compound & symmetry & method & remark & result \\
\hline
tetragonal HfCuAl2 & P4/mmm, tetragonal & DFT (r2SCAN) & - & net magnetic moment 0.0 μB/atom \\
Co2MnIn & Fm-3m & DFT (r2SCAN) & the magnetic order is undecided & net magnetic moment 0.0 μB/atom \\
rhombohedral Ni2InSbO6 & R3, rhombohedral & r2SCAN+U & - & holes' least distance to the next band, among the states near their edge 0.00 eV; hole mass in the lightest direction 7.27 mₑ; hole mass in the heaviest direction 9.28 mₑ; holes' distance to the next band at their edge 0.40 eV \\
CsSrBiO3 & P-3m1 & DD-r2SCANH with spin-orbit coupling & - & excess of the least direct gap over the band gap by DD-r2SCANH 0.18 eV \\